Computed values

- diamond cubic elemental silicon in Fd-3m, #227, substitutional manganese atom, M_tot = 4 μ_B at q = -1, M_tot = 5 μ_B at q = -2: HSE06 double acceptor level (-2/-1) above E_v 0.99 eV, double acceptor level (-2/-1) below E_c 0.15 eV